Within PET-OMat-S (machine-learned potential), B3 BeS (under uniaxial strain of +2% in the [001] direction) is found to have an E_strain of 2.247 meV atom⁻¹ and a tension-positive uniaxial stress of 2.504 GPa.

Within GAM, BC8 Si ((001) biaxial strain, ε = -2%) is found to have an E_strain of 10.31 meV atom⁻¹ and a mean in-plane stress σ∥ (positive = tensile) of -4.413 GPa.

Within LDA, C1 Li1 Sc1 (space group F-43m) (under uniaxial strain of +1% in the [111] direction) is found to have an E_strain of 0.468 meV atom⁻¹ and a tension-positive uniaxial stress of 1.306 GPa.

ordered Ge0.5Si0.5C (space group P-4m2) ((001) biaxial strain, ε = +1%) was studied in MACE-MPA-0 (machine-learned potential), where its E_strain equals 2.302 meV atom⁻¹ and its mean in-plane stress σ∥ (positive = tensile) equals 3.184 GPa.